First-principles data

Q: What does PBEsol give for Hf₄CN₃ [No. 139]?
A: The mass density is 13.72 g/cm³ and the total DOS at the Fermi energy is 0.27 per eV per atom.

Q: What does rev-vdW-DF2 give for SrZnCl₄ (strontium zinc chloride) [No. 88]?
A: The mass density is 3.24 g/cm³ and the ΔE vs. competing phases is -5 meV/atom.

Task: estimate the r2SCAN+rVV10 result for KNa₂TaS₄ (potassium sodium tantalum sulfide) [No. 114].
Answer: mass density 3.38 g/cm³, ΔE vs. competing phases -7 meV/atom and cohesion energy 4.37 eV atom⁻¹

Task: estimate the r2SCAN result for YPtAs (yttrium platinum arsenide) [No. 216].
Answer: mass density 9.28 g/cm³, ΔE vs. competing phases 363 meV/atom, cohesion energy 5.24 eV atom⁻¹ and total DOS at the Fermi energy 0.04 per eV per atom

Q: What does r2SCAN+rVV10 give for Li₃BaCd₂P₃ (lithium barium cadmium phosphide) [No. 160]?
A: The mass density is 4.31 g/cm³, the ΔE vs. competing phases is 6 meV/atom and the cohesion energy is 3.03 eV atom⁻¹.

Q: What does PBEsol give for Sc₂SCl₂ [No. 164]?
A: The mass density is 3.02 g/cm³ and the total DOS at the Fermi energy is 0.42 per eV per atom.

Q: What does PBEsol give for Pd₃Si (palladium silicide) [No. 140]?
A: The mass density is 10.31 g/cm³ and the total DOS at the Fermi energy is 0.17 per eV per atom.
Experimentally, Pd3Si (cementite (D011), Pnma) has a density of 10.12 g/cm³ (calculated from X-ray cell).

Q: What does r2SCAN give for AgInGeSe₄ [No. 82]?
A: The mass density is 5.43 g/cm³, the ΔE vs. competing phases is -10 meV/atom and the cohesion energy is 3.20 eV atom⁻¹.